Computed values

We ran r²SCAN+rVV10 on orthorhombic Nb2C(201) on a cubic CoSi(100) substrate and found that its work of separation is 3.98 J/m², its shortest distance across is 1.91 Å and its contact potential is -0.59 eV.